We ran DFT (r2SCAN) on a sheet of TaMoSe4 (+3% uniaxial strain in its plane, at right angles to a shortest lattice vector) and found that its work function is 5.6 eV.

When a two-dimensional structure of Hf$_2$Te$_3$S$_3$ is calculated with DFT (r2SCAN) (remark: doubtful), the work function is 4.6 eV.

We ran MS2 on a two-dimensional structure of TaBiSe$_4$ (uniaxial strain of +1% in the sheet plane, transverse to the shortest primitive vector, no Poisson relaxation) and found that its work function is 5.6 eV.

When a two-dimensional structure of FeCd$_2$O$_6$ is calculated with DFT-PBEsol (remark: doubtful: the run may have ended in a false, metastable or unconverged electronic or spin state), the work function is 7.8 eV.

When a two-dimensional structure of SnTiS$_2$Se$_2$ is calculated with DFT-PBEsol (remark: doubtful), the work function is 5.8 eV.

When an ultrathin sheet of S4 V1 W1 (biaxially strained in plane by +2.4%) is calculated with DFT-PBEsol, the work function is 6.0 eV.

When a two-dimensional structure of YLaTe$_6$ is calculated with DFT-PBEsol, the work function is 4.9 eV.

We ran optB88-vdW on a two-dimensional structure of TiSSe (remark: doubtful) and found that its work function is 5.6 eV.

We ran DFT-PBE on a two-dimensional structure of GeBi$_2$Se$_2$Te$_2$ (remark: doubtful) and found that its work function is 4.5 eV.

When a sheet of GeSc2Te4 is calculated with DFT (LDA) (remark: doubtful), the work function is 5.0 eV.

When a two-dimensional structure of Nb$_2$Se$_2$STe (uniaxial strain ε$_{yy}$ = +2%, y in-plane and ⊥ shortest lattice vector) is calculated with DFT-PBEsol (remark: doubtful), the work function is 5.3 eV.

When a sheet of CoNiBr4 is calculated with optB86b-vdW, the work function is 5.9 eV.

When a sheet of TiMoTe4 (-1% uniaxial strain along a shortest lattice vector) is calculated with rev-vdW-DF2 (remark: doubtful), the work function is 5.1 eV.

We ran DFT-PBEsol on a two-dimensional structure of FeNiPBr (remark: doubtful) and found that its work function is 4.8 eV.

When a sheet of TaIrTe4 is calculated with DFT (LDA), the work function is 4.8 eV.

When a two-dimensional structure of Ti$_2$HfSe$_6$ (uniaxial strain ε$_{yy}$ = +2.4%, y in-plane and ⊥ shortest lattice vector) is calculated with DFT-PBEsol, the work function is 5.3 eV.